DFT results

Crystal & Space group & Case & Functional & Lattice constant a [angstrom] & Lattice constant c [angstrom] & Average nearest-neighbor distance at the 4-coordinate dopant site [angstrom] & Atomic volume change ΔΩ/Ω0 [%] \\
\hline
CdHg₂MgSe₄ & I4̄2m, tetragonal & Zn_Cd center, 1 in 4 & r²SCAN & 6.098 & 12.09 & 2.481 & -1.460 \\